DFT results

Within r²SCAN+D3(BJ)-ATM, a titanium dopant on a bismuth site (TiBi) in SrBi2O6 (space group #162) (1 in 6) is found to have a substitutional energy of -4.89 eV.